| Compound | Space group | Theory | Volume [Å³ per atom] |
|---|---|---|---|
| rhombohedral K4CaSb2 | R-3m, #166 | GGA-PBE | 50.5 |
| rhombohedral CaPb(CN2)2 | R-3m, #166 | r²SCAN+rVV10 | 15.7 |
| Mn12Zn3InC4 | Im-3m | GGA-PBE | 11.7 |
| monoclinic CoB2O4 | C2/c, #15 | r²SCAN+U | 7.9 |